Computed values

compound, space group, system, functional, remark, result
tetragonal AgKO, #139, Ag_i defect, r2SCAN with HSE06 band edges, -, number of unpaired electrons per defect of charge +1 0.00; number of unpaired electrons per defect of charge 0 1; number of unpaired electrons per defect of charge -1 0.00
rhombohedral ordered Mg0.5Zn0.5Se0.5S0.5, #160, N_S defect, r2SCAN with HSE06 band edges, further charges may be stable, number of unpaired electrons per defect of charge 0 1; number of unpaired electrons per defect of charge -1 0.00